Calculated properties

Task: estimate the r2SCAN+rVV10 result for the (110) surface of Al2GeSe (I-42d) (atoms: as cut).
Answer: semilocal ionisation energy 5.13 eV and semilocal electron affinity 3.66 eV

Task: estimate the r²SCAN result for the (001) surface of Ba3Hf2O7 (I4/mmm).
Answer: semilocal ionisation energy 3.99 eV and semilocal electron affinity -0.21 eV

Q: What does r2SCAN+rVV10 give for the (11-20) face of NbLiO2 (#194) (against: water)?
A: The semilocal ionisation energy is 3.37 eV and the semilocal electron affinity is 1.52 eV.

Task: estimate the r²SCAN result for the (010) face of AlMgH5 (#20).
Answer: semilocal ionisation energy 5.67 eV and semilocal electron affinity 1.75 eV